First-principles data

r2SCAN meta-GGA gives a (110) film of Nb5Pd4As4 (about 7 Å thick, with Au for the outermost Pd) a DOS within ~0.2 eV of EF of 0.641 states/eV per atom.
DFT (PBEsol) predicts that neutral V_{O} in RuSrTeO6 (space group P312) (calculated in a cell of 27 atoms) (remark: doubtful) has a theoretical maximum bandgap in the neighbourhood of the Fermi energy of 0.287 eV.
GAM gives H_{O} in cubic antiperovskite SnBa3O (1/8 substitution) (remark: doubtful: it includes the strain energy of another functional's geometry) a substitutional energy of 4.22 eV.
HLE16 predicts that BiCuBaTe3(010) (space group P21/m) (film 8.8 angstroms in thickness) has an IP of 5.66 eV.